Formula	Symmetry	Method	Adhesion energy per unit area on Ru(0001) calculated with r2SCAN+rVV10 [J/m2]	Wetting ratio Wad/2γ with Ru(0001) (r²SCAN+rVV10)
Ti3SnC2 MAX phase	No. 194	r2SCAN+rVV10	5.38	0.834